We ran HSE06+rVV10 on r2SCAN+rVV10 geometries on one Ir atom adsorbed on a freestanding 1H-MoS2 monolayer bearing one upper-surface V_S, at 2% biaxial tension (remark: not checked against measurements; from below, a trap on the path costs more to leave) and found that its penetration barrier from above, relative to the landing site is 2.72 eV and its bottom-to-top penetration barrier (Eb) from the as-landed adsorbed state is 0.34 eV. When one Nb atom on suspended single-layer 1H-MoS2 with a vacancy cluster of one Mo plus three nearest-neighbour S atoms, cut from the top face is calculated with rev-vdW-DF2 on r2SCAN+rVV10 geometries (remark: not checked against measurements; a trap on the path costs more to leave; from below, a trap on the path costs more to leave; leaving the opening costs more), the penetration barrier from above, relative to the landing site is 1.40 eV and the bottom-to-top penetration barrier (Eb) from the as-landed adsorbed state is 0.08 eV. When 1T-TiS2 monolayer, free-standing, with adjacent upper-face and lower-face S vacancies at minimum separation and one Na atom is calculated with RPBE on r2SCAN+rVV10 geometries (remark: not checked against measurements; the empty opening is metastable; assumes that the spin changes freely), the activation energy for penetration of the sheet from the site where it lands is 1.97 eV. When isolated Ta atom on defective free-standing ML InSe (one V_Se, upper face) is calculated with HSE06+rVV10 on r2SCAN+rVV10 geometries (remark: not checked against measurements; may not be converged; a trap on the path costs more to leave; from below, a trap on the path costs more to leave), the penetration barrier from above, relative to the landing site is 0.39 eV and the bottom-to-top penetration barrier (Eb) from the as-landed adsorbed state is 0.36 eV. We ran r2SCAN+rVV10 on individual Hf atom on a free-standing 1H-WS2 membrane with a hole of one W atom and the six S atoms bonded to it (remark: not checked against measurements; the empty opening is metastable; leaving the opening costs more) and found that its activation energy for penetration of the sheet from the site where it lands is 0.26 eV. We ran rev-vdW-DF2 on r2SCAN+rVV10 geometries on isolated Pb atom on a suspended pristine 1H-MoTe2 monolayer (remark: not checked against measurements) and found that its activation energy for penetration of the sheet from the site where it lands is 3.65 eV. When Ca adatom on free-standing 1H-MoS2 monolayer with a θ = 21.8° 5-7 tilt GB featuring S-S bonds is calculated with rev-vdW-DF2 on r2SCAN+rVV10 geometries (remark: not checked against measurements), the activation energy for penetration of the sheet from the site where it lands is 2.76 eV. When one Fe atom on unsupported 1T-PtSe2 monolayer with one missing Pt atom is calculated with RPBE on r2SCAN+rVV10 geometries (remark: not checked against measurements; may not be converged; the atom pulls one of the sheet's from its place; leaving the opening costs more), the penetration barrier from above, relative to the landing site is 3.88 eV and the bottom-to-top penetration barrier (Eb) from the as-landed adsorbed state is 0.58 eV. We ran HSE06+rVV10 on r2SCAN+rVV10 geometries on Ru on free-standing pristine 1L 1H-MoS2 under +4% biaxial strain (tensile) (remark: not checked against measurements; assumes that the spin changes freely) and found that its activation energy for penetration of the sheet from the site where it lands is 0.95 eV and its penetration barrier through the sheet from the most stable site is 1.04 eV. We ran HSE06+rVV10 on r2SCAN+rVV10 geometries on single Sn atom on S-deficient freestanding monolayer 1T-SnS2, one S atom removed from the top surface (remark: not checked against measurements) and found that its penetration barrier from above, relative to the landing site is 2.35 eV and its bottom-to-top penetration barrier (Eb) from the as-landed adsorbed state is 2.25 eV. When one Ir atom on free-standing graphene with a divacancy whose 4 rim atoms each carry one H is calculated with RPBE on r2SCAN+rVV10 geometries (remark: not checked against measurements; a trap on the path costs more to leave; leaving the opening costs more), the activation energy for penetration of the sheet from the site where it lands is 1.07 eV. We ran HSE06+rVV10 on r2SCAN+rVV10 geometries on one Zr atom on free-standing graphene with a six-atom hole (one ring) whose 6 rim atoms each carry one F (remark: not checked against measurements; a trap on the path costs more to leave) and found that its activation energy for penetration of the sheet from the site where it lands is 0.60 eV. We ran HSE06+rVV10 on r2SCAN+rVV10 geometries on isolated Ag atom on a suspended pristine 1H-WS2 monolayer (remark: not checked against measurements) and found that its activation energy for penetration of the sheet from the site where it lands is 7.22 eV. When single Zn atom on freestanding monolayer h-BN with one N vacancy is calculated with RPBE on r2SCAN+rVV10 geometries (remark: not checked against measurements), the penetration barrier from above, relative to the landing site is 3.71 eV and the bottom-to-top penetration barrier (Eb) from the as-landed adsorbed state is 3.71 eV. We ran rev-vdW-DF2 on r2SCAN+rVV10 geometries on single Mn atom on free-standing monolayer 1H-WSe2 with a single W vacancy (remark: not checked against measurements; leaving the opening costs more; this method shows no barrier at that structure) and found that its penetration barrier from above, relative to the landing site is -0.15 eV and its bottom-to-top penetration barrier (Eb) from the as-landed adsorbed state is -0.14 eV. We ran rev-vdW-DF2 on r2SCAN+rVV10 geometries on single Zn adatom on a free-standing pristine 1T-TiS2 monolayer (remark: not checked against measurements) and found that its activation energy for penetration of the sheet from the site where it lands is 2.13 eV. When Bi adatom on pristine freestanding monolayer h-BN is calculated with RPBE on r2SCAN+rVV10 geometries (remark: not checked against measurements; assumes that the spin changes freely), the activation energy for penetration of the sheet from the site where it lands is 10.26 eV. We ran HSE06+rVV10 on r2SCAN+rVV10 geometries on one Bi atom on free-standing monolayer 1H-MoS2 with two neighbouring S vacancies in the upper face (remark: not checked against measurements) and found that its penetration barrier from above, relative to the landing site is 6.73 eV and its bottom-to-top penetration barrier (Eb) from the as-landed adsorbed state is 3.97 eV. When isolated Al atom on defective free-standing ML 1H-NbS2 (one V_S, upper S sublayer) is calculated with RPBE on rev-vdW-DF2 geometries (remark: not checked against measurements), the penetration barrier from above, relative to the landing site is 2.05 eV and the bottom-to-top penetration barrier (Eb) from the as-landed adsorbed state is 1.88 eV. When single Au atom on freestanding monolayer 1H-MoS2 with an O_S substitutional defect in the upper face is calculated with rev-vdW-DF2 on r2SCAN+rVV10 geometries (remark: not checked against measurements), the penetration barrier from above, relative to the landing site is 5.83 eV and the bottom-to-top penetration barrier (Eb) from the as-landed adsorbed state is 5.88 eV. When single Sb atom on freestanding monolayer 1H-WSe2 with an O_Se substitutional defect in the upper face is calculated with r2SCAN+rVV10 (remark: not checked against measurements; assumes that the spin changes freely), the penetration barrier from above, relative to the landing site is 5.31 eV and the bottom-to-top penetration barrier (Eb) from the as-landed adsorbed state is 5.16 eV. We ran r2SCAN+rVV10 on one Sn atom on free-standing monolayer 1H-MoSe2 with two neighbouring empty Se columns (remark: not checked against measurements; leaving the opening costs more) and found that its activation energy for penetration of the sheet from the site where it lands is 1.44 eV. When a single Re atom on unsupported graphene with a 5-7-7-5 Stone-Wales defect is calculated with rev-vdW-DF2 on r2SCAN+rVV10 geometries (remark: not checked against measurements), the activation energy for penetration of the sheet from the site where it lands is 3.09 eV. When single Ir adatom on a free-standing pristine 1T-PtS2 monolayer is calculated with rev-vdW-DF2 on r2SCAN+rVV10 geometries (remark: not checked against measurements; a trap on the path costs more to leave), the activation energy for penetration of the sheet from the site where it lands is 1.99 eV.